Calculated properties

crystal, space group, functional, remark, magnetization M [μB per atom]
hexagonal ScZr₈O₉, #174, r²SCAN, -, 0.00
trigonal Sc₂Zr₂Al₄C₇, #164, r²SCAN, -, 0.00
tetragonal RaYPd₄Ge₂Si₂, #123, r²SCAN, -, 0.00
hexagonal TmCuO₂, #194, HSE06, 4f moments left out, 0.00
orthorhombic WRh, #51, r²SCAN, -, 0.00
orthorhombic Na₂IrB, #71, r²SCAN, -, 0.00
hexagonal Al₃BC, #185, r²SCAN, -, 0.00
hexagonal Sr₂CuGa₂P₃, #187, r²SCAN, -, 0.00
Sm2Ru2Sn, C2/c, r²SCAN, 4f moments left out, 0.00
orthorhombic Hf₂ZrO₆, #60, HSE06, -, 0.00
K2Yb7, P-3m1, r2SCAN+rVV10, -, 0.07
triclinic Na₃CaMg₅Al₃P₈, #1, r²SCAN, -, 0.00